otherwise adsorbate-free InP(110) surface, reaction Ga(C2H5)2* → GaC2H5* + H* + C2H4(g) (β-hydride elimination; the group's β H atom goes to a surface In atom that is bonded to its site) at two bonded surface atoms (In-H and P-Ga(C2H5)2), in-plane supercell area 1.47 nm² by ωB97M-V//r²SCAN+rVV10 (remark: not checked against measurements) -> E_a, largest rise from a local minimum to a saddle point 1.95 eV, reverse barrier height with respect to the products in their adsorbed state 0.29 eV, effective energy barrier including the desorption step (largest climb from any state to any later state) 2.02 eV
gaseous NbCl5(CO), name: carbonylpentachloroniobium by binary-encounter-Bethe (BEB) theory on G0W0 levels//ωB97X-D3(BJ) (remark: not checked against measurements) -> electron collisional ionisation rate coefficient in a Maxwellian plasma with kT_e = 2 eV 4.3e-16 m³/s, electron collisional ionisation rate coefficient in a Maxwellian plasma with kT_e = 3 eV 4.2e-15 m³/s, electron collisional ionisation rate coefficient in a Maxwellian plasma with kT_e = 5 eV 3.1e-14 m³/s, electron collisional ionisation rate coefficient in a Maxwellian plasma with kT_e = 10 eV 1.7e-13 m³/s
amorphous Ga-Zn oxide (Ga:Zn = 5:1), O atom (bonded to 2 Ga and 1 Zn; 3.08 Å from the defect) at an O vacancy holding two H (charge 0; as two H on metals; the missing O was bonded to 3 Ga; nearest metals Ga at 1.7 Å, Ga at 1.9 Å, Ga at 2.1 Å, Zn at 2.9 Å and Ga at 3.0 Å) by r²SCAN (remark: not checked against measurements; a learned potential made the glass; with the core hole its sign may differ) -> initial-state contribution to the O 1s binding energy shift from the average over O atoms in the defect-free film 0.37 eV, initial-state oxygen 1s core-electron binding energy minus that of the same atom without the defect 0.02 eV
amorphous In-Ga oxide (In:Ga = 1:2), O atom (bonded to 1 In and 3 Ga; 2.51 Å from the defect) at an O vacancy (charge +2; the missing O was bonded to 2 In and 2 Ga; nearest metals In at 2.0 Å, Ga at 2.3 Å, Ga at 2.4 Å, In at 2.5 Å and In at 3.5 Å) by r²SCAN (remark: such values missed their lab check; a learned potential made the glass) -> ¹⁷O C_Q -2.19 MHz, electric field gradient asymmetry parameter 0.71
amorphous Ga-Zn mixed oxide with a molar Ga-to-Zn ratio of 1:1, O atom (bonded to 2 Ga and 2 Zn; 3.98 Å from the defect) at an O vacancy holding two H (charge +2; as one H on metal and a hydroxyl; the missing O was bonded to 2 Ga and 1 Zn; nearest metals Ga at 1.5 Å, Zn at 2.4 Å, Ga at 2.5 Å, Zn at 3.1 Å and Zn at 3.3 Å) by HSE06 on r²SCAN geometries (remark: such values missed their lab check; a learned potential made the glass; the sign means little, as η is near 1) -> ¹⁷O C_Q -2.16 MHz
OH-terminated α-cristobalite SiO2(101) with 4.9 single Si-OH groups per nm², band of the Si-O stretch of O bonded to Ru and Si (mixed with the bend of CH bonded to two C and Ru; C-C stretch of CH bonded to two C and Ru; 2 modes per cell) at the reacting site before the step O-Ru(C5H5)* + H2O → O-Ru(OH)* + CpH (earlier: RuCp2 binds at O-H and loses Cp as CpH), 1.6 nm² per periodic cell by rev-vdW-DF2 (remark: not checked against measurements) -> IR intensity per cell with the field normal to the surface 77 km/mol
monoclinic gallium oxide, vanadium-for-Ga substitution, lowest-energy structure taken separately for each charge by HSE06 (remark: the supercell may bias an open shell's anisotropy; not checked against measurements) -> gradient of formation energy against tensile biaxial strain, (001) plane, charge +1, p-type limit (E_F at VBM) 22 meV/%, formation energy strain slope, uniaxial tension ∥ [100], q = +1, E_F − E_VBM = 0 20 meV/%
amorphous InGaZnO4 with a low mass density of 5.24 g cm⁻³, O atom (neighbours Ga at 1.83 Å (which has 4 O), Zn at 1.88 Å (3 O), Zn at 1.90 Å (3 O); 3.28 Å from the defect) at an O vacancy (charge 0; the missing O was bonded to 1 In and 2 Zn; nearest metals In at 1.7 Å, Zn at 1.7 Å, Zn at 2.9 Å, Ga at 3.1 Å and Ga at 3.3 Å), 1 eV broadening applied, energy calibrant: measured ZnO peak by LAK with a full core hole on r²SCAN geometries (remark: such values missed their lab check; a learned potential made the glass) -> O K-edge onset energy (σ = 0.25 Mb) 532.35 eV, O K-edge XAS intensity-weighted average energy (IWAE, 528–548 eV) 538.44 eV, E_peak (O K-edge XAS, peak 1 of 2) 534.0 eV, energy of the 2nd of 2 peaks in the O K-edge XANES 536.5 eV
c-boron arsenide, Ti-for-B substitution (Ti_B) by HSE06 (remark: less sure for a partly filled d or f shell; this method missed its lab check) -> transition level ε(0/−) measured from the VBM 1.33 eV, transition level ε(0/−) measured down from the CBM 0.50 eV
monoclinic (P21/c) Hf0.75Zr0.25O2 with Ba on 3.12% of the cation sites and compensating vacancies on 1.56% of the O sites, stress-free, one quasi-random Hf23Zr8BaO63 cell by HSE06 on r²SCAN+rVV10 geometries (remark: not checked against measurements) -> calculated energy band gap (counting any defect levels) 5.43 eV
monoclinic ZrO2 in P21/c, Ru on Zr's site, charge +1, spin 3/2, about C1 symmetry, nucleus: O with 1 Ru at 1.93 Å and 2 Zr at 2.12 Å, 1.93 Å from the atom with the most spin by PBEsol on HSE06 geometries -> Fermi contact hyperfine coupling a_iso of ¹⁷O -2.43 MHz, axial component of the ¹⁷O hyperfine tensor, (A∥ − A_iso)/2 -4.21 MHz, ¹⁷O quadrupole coupling constant -3.99 MHz, site spin magnetisation (Voronoi-cell integration) 0.114 electrons
pentatitanium trisilicide (Ti5Si3) in P6_3/mcm, No. 193, Ar interstitial defect (Ar_i), in equilibrium with argon at 1 bar, assuming no compound precipitates by r²SCAN (remark: not checked against measurements) -> log10 of the argon solubility (atoms per host atom) at 100 °C -73.5, log10 of the argon solubility (atoms per host atom) at 400 °C -44.1, log10 of the argon solubility (atoms per host atom) at 800 °C -30.4